DFT results

At the PBEsol+DMFT at 600 K with a fixed double counting, paramagnetic level, Cu2Cr3TiS8 (R-3m) shows a charge gap of the paramagnetic DMFT solution of 0.0 eV, a maximum instantaneous local moment along a single axis (DMFT) of 3.27 μB and a long-time local moment from DMFT of 3.02 μB.